Simulation summary

Mn₂IrGe (P4/mmm) was studied in r²SCAN, where its largest atomic magnetic moment equals 3.69 μB, its volume magnetization μ_0M equals 0.00 T, its absolute spin polarisation at the Fermi level equals 0.0 % and its ferromagnetic stabilization energy relative to the lowest competing magnetic order equals -120 meV per magnetic atom.
ScFe₂Rh₅ (P4/mmm) was studied in GGA-PBE, where its formation energy per atom equals -0.3 eV per atom.
K₂CuMnFeS₄ (P4₂22) was studied in r²SCAN, where its magnetic moment equals 0.0 μB per atom.
Experiment gives LaCuSe2 (P21/c) a density of 6.65 g/cm³ (monoclinic, X-ray). Within r²SCAN+D4, LaCuSe₂ (P2₁/c) is found to have a crystallographic density D_x of 6.49 g/cm^3 and an energy relative to competing phases of -11 meV per atom.
La2Ni9Zn8 (R-3m) was studied in r²SCAN, where its volume per atom equals 14 Å3/atom.
Mn(OH)₃ (P2₁2₁2₁) was studied in a test of r²SCAN+U+rVV10's magnetic order (no splitting calculated), where its mean altermagnetic spin-splitting energy calculated with the HSE06 hybrid functional equals 0.000 eV.
Sr₂Sc₂B₄O₁₁ (P1̄) was studied in GGA-PBE, where its magnetic moment equals 0.0 μB per atom.
Within r²SCAN, CsBaCuF₅ (C2/c) is found to have a largest atomic magnetic moment of 0.73 μB, a volume magnetization μ_0M of 0.00 T and a ferromagnetic stabilization energy relative to the lowest competing magnetic order of -1 meV per magnetic atom.